{"compound": "ordered Mg0.125Zn0.875Se", "space_group": "F-43m", "system": "Se-site Si, ordered alloy, 16e Wyckoff site, 4-fold Zn coordination, average bond length 2.47 Å", "method": "r2SCAN meta-GGA", "shortest Si–Zn separation, defect charge -1 [Å]": 2.32, "off-center distance of the Si dopant, charge state -1 [Å]": 0.07, "shortest Si–Zn separation, defect charge -2 [Å]": 2.29, "off-center distance of the Si dopant, charge state -2 [Å]": 0.02}